Calculated properties

formula, space group, method, result
LiBaCeSe3, Cmcm, r2SCAN+rVV10, magnitude of the Ba quadrupole coupling constant 17.1 MHz; highest Ba NQR frequency 9.02 MHz
VRh3Al2, P4/mmm, r2SCAN meta-GGA, magnitude of the Al quadrupole coupling constant 0.967 MHz; highest Al NQR frequency 0.290 MHz
Ca(BF4)F, C2/c, r2SCAN meta-GGA, magnitude of the B quadrupole coupling constant 0.111 MHz; highest B NQR frequency 0.060 MHz
Zr3Pd2ZnAl3, P-62m, r2SCAN meta-GGA, magnitude of the Pd quadrupole coupling constant 129 MHz; highest Pd NQR frequency 38.8 MHz; zinc electric field gradient (Vzz) 4.87 ×10²¹ V/m²; (Vxx − Vyy)/Vzz at the Zn site 0.00; magnitude of the Zn quadrupole coupling constant 14.4 MHz; highest Zn NQR frequency 4.31 MHz
MgPd5As2, C2/m, r2SCAN meta-GGA, magnitude of the As quadrupole coupling constant 16.3 MHz; highest As NQR frequency 8.37 MHz
NbCo2Ir, Cmcm, r2SCAN meta-GGA, magnitude of the Co quadrupole coupling constant 24.5 MHz; highest Co NQR frequency 5.12 MHz
RbNa2AgO2, Pnnm, r2SCAN meta-GGA, magnitude of the O quadrupole coupling constant 5.26 MHz; highest O NQR frequency 1.57 MHz
Y2RuPdAl4, Amm2, r2SCAN meta-GGA, magnitude of the Pd quadrupole coupling constant 70.6 MHz; highest Pd NQR frequency 19.6 MHz
KScH2As2O8, C2/c, r2SCAN meta-GGA, magnitude of the Sc quadrupole coupling constant 3.12 MHz; highest Sc NQR frequency 0.667 MHz; hydrogen electric field gradient (Vzz) 3.00 ×10²¹ V/m²; (Vxx − Vyy)/Vzz at the H site 0.15; magnitude of the H quadrupole coupling constant 0.207 MHz; highest H NQR frequency 0.163 MHz
CaCo2BP, I4mm, r2SCAN meta-GGA, magnitude of the Co quadrupole coupling constant 20.4 MHz; highest Co NQR frequency 4.36 MHz; boron electric field gradient (Vzz) 1.44 ×10²¹ V/m²; (Vxx − Vyy)/Vzz at the B site 0.00; magnitude of the B quadrupole coupling constant 1.41 MHz; highest B NQR frequency 0.706 MHz
Ta2NbRh9, P4/mmm, r2SCAN meta-GGA, magnitude of the Nb quadrupole coupling constant 2.48 MHz; highest Nb NQR frequency 0.413 MHz
Pt2InGe, Pmmn, r2SCAN meta-GGA, magnitude of the Ge quadrupole coupling constant 12.9 MHz; highest Ge NQR frequency 2.15 MHz
MnTiO4, P2/c, r2SCAN+U, magnitude of the Ti quadrupole coupling constant 18.4 MHz; highest Ti NQR frequency 3.56 MHz
SrReH9, P6_3/mmc, r2SCAN meta-GGA, magnitude of the Re quadrupole coupling constant 219 MHz; highest Re NQR frequency 65.8 MHz
YAgZn2, Cmcm, r2SCAN meta-GGA, magnitude of the Zn quadrupole coupling constant 7.05 MHz; highest Zn NQR frequency 1.92 MHz
HfIrCu, Cmcm, r2SCAN meta-GGA, magnitude of the Cu quadrupole coupling constant 25.9 MHz; highest Cu NQR frequency 13.0 MHz
Rb2KBi2, C2/c, r2SCAN+rVV10, magnitude of the K quadrupole coupling constant 1.50 MHz; highest K NQR frequency 0.755 MHz; bismuth electric field gradient (Vzz) 66.8 ×10²¹ V/m²; (Vxx − Vyy)/Vzz at the Bi site 0.64; magnitude of the Bi quadrupole coupling constant 682 MHz; highest Bi NQR frequency 110 MHz
ordered Ni3Ga0.5Al0.5, P4/mmm, r2SCAN meta-GGA, magnitude of the Al quadrupole coupling constant 0.285 MHz; highest Al NQR frequency 0.085 MHz
Li3Lu(BO3)2, P2_1/c, r2SCAN meta-GGA, magnitude of the B quadrupole coupling constant 2.71 MHz; highest B NQR frequency 1.36 MHz
KBaSiO3(OH), P21, r2SCAN meta-GGA, magnitude of the Ba quadrupole coupling constant 68.3 MHz; highest Ba NQR frequency 34.9 MHz; hydrogen electric field gradient (Vzz) 2.54 ×10²¹ V/m²; (Vxx − Vyy)/Vzz at the H site 0.08; magnitude of the H quadrupole coupling constant 0.176 MHz; highest H NQR frequency 0.135 MHz
TiTa2NbC4, P2/m, r2SCAN meta-GGA, magnitude of the Nb quadrupole coupling constant 8.23 MHz; highest Nb NQR frequency 1.36 MHz
NbCoPt2, P4/mmm, r2SCAN meta-GGA, magnitude of the Co quadrupole coupling constant 25.6 MHz; highest Co NQR frequency 5.48 MHz
Pd2Pt7CuSb2, Cmmm, r2SCAN meta-GGA, magnitude of the Cu quadrupole coupling constant 6.34 MHz; highest Cu NQR frequency 3.29 MHz; antimony electric field gradient (Vzz) -2.08 ×10²¹ V/m²; (Vxx − Vyy)/Vzz at the Sb site 0.46; magnitude of the Sb quadrupole coupling constant 27.4 MHz; highest Sb NQR frequency 7.90 MHz
Sc4RuPd2Sn, R-3m, r2SCAN meta-GGA, magnitude of the Pd quadrupole coupling constant 22.0 MHz; highest Pd NQR frequency 6.61 MHz; tin electric field gradient (Vzz) -0.09 ×10²¹ V/m²; (Vxx − Vyy)/Vzz at the Sn site 0.00